DFT results

| Crystal | Symmetry | Method | Mean atomic volume [Å³/atom] |
|---|---|---|---|
| AsBa3La3P2Se3 | Cm | MACE-MPA-0 (machine-learned potential) | 32.6 |
| Cu6Zn | R-3 | r2SCAN | 11.7 |
| Nb2Te3 | P21/m | PBEsol | 23.5 |
| Mg4SSeTe2 | I-4 | PBEsol | 28.5 |
| Al8CuRh2 | C2/m | PET-MAD-S 1.6 (machine-learned potential) | 15.0 |
| MoReSe5TeV | Cm | r²SCAN+D3(BJ) | 21.1 |
| CaGe2S8Sr3 | C2 | HSE06 | 27.2 |
| AgBrSrTe | P4/nmm | r2SCAN | 28.7 |